Hf on Al's site near the interface of amorphous HfO2 on amorphous Al2O3, 2.1 Å into the amorphous Al2O3 from interface 1, at a site bonded to 5 O by TASK (remark: one site in one model; the glass itself may hold the carrier; the same calculation in HSE06 missed its lab check) → transition level above valence band of amorphous HfO2 (+1/0) 5.17 eV